Calculated properties

Task: estimate the HSE06 result for SrRuRhP2 (space group No. 119).
Answer: density of states within about 0.2 eV of the Fermi level 0.251 states/eV per atom

Task: estimate the HSEsol result for the (010) surface of La6NO5 (space group No. 12) (5.4 Å slab).
Answer: density of states within about 0.2 eV of the Fermi level 0.658 states/eV per atom

Task: estimate the rVV10 result for a 2D sheet of FeNb2S6 (space group No. 12) (2-layer stack).
Answer: density of states within about 0.2 eV of the Fermi level 0.317 states/eV per atom, spin polarisation near the Fermi level -44.58 % and largest spin moment on one atom 2.173 μB

Task: estimate the PBEsol result for the (110) surface of NaCl-type GaTe (4.1 Å slab).
Answer: density of states within about 0.2 eV of the Fermi level 0.398 states/eV per atom

Task: estimate the r2SCAN result for the (100) surface of RhCo2 (space group No. 129) (3.9 Å slab).
Answer: density of states within about 0.2 eV of the Fermi level 1.026 states/eV per atom, spin polarisation near the Fermi level -45.87 % and largest spin moment on one atom 2.110 μB

Q: What does HISS give for the (100) surface of CaMnSb2 (space group No. 129) (4.3 Å slab) (remark: not the ground state)?
A: The density of states within about 0.2 eV of the Fermi level is 0.118 states/eV per atom and the largest spin moment on one atom is 4.473 μB.

Q: What does HSEsol give for the (100) surface of V2RhGa (space group No. 139) (6.2 Å slab)?
A: The density of states within about 0.2 eV of the Fermi level is 0.594 states/eV per atom.

Task: estimate the HSE06 result for the (10-10) surface of Au2In6Sn (space group P-3m1) (8.0 Å film) (remark: doubtful).
Answer: density of states within about 0.2 eV of the Fermi level 0.316 states/eV per atom